Simulation summary

PET-OMAD-S (machine-learned potential) run on ordered CsBa₀.₅Sr₀.₅Sb (Pmma, No. 51), 2/2 superlattice finished: formation energy = -0.8 eV per atom
DFT (r2SCAN) run on YSeF (C2/m, No. 12) finished: formation energy = -3.2 eV per atom
PET-MAD-S 1.6 (machine-learned potential) run on W2RuAg (P4/mmm) finished: formation energy = 0.6 eV per atom
DFT (r2SCAN) run on Nb4Co4InGa (P4/m), 1 + 1 superlattice finished: formation energy = -0.1 eV per atom